{"formula": "hydroxylated wurtzite ZnO(0001), with 5.6 bridging OH per nm²", "case": "surface Zn atom (bonded to 3 O, and to I of the adsorbate; 1.4 Å below the adsorbate-free surface's top heavy atom) beside the adsorbed product of the step O-H* + SnI4 → O-SnI3* + HI, coverage 0.92 per nm²", "xc": "PBEsol ΔSCF on r2SCAN+rVV10 geometries", "remark": "its lab check passed, but had no case like this; the slab has an unscreened polarization field; the slab's own field lowers the top's lines by roughly 0.2 eV against the substrate's; the product may have lower forms", "Zn 2p3/2 CLS relative to the substrate component [eV]": 0.23}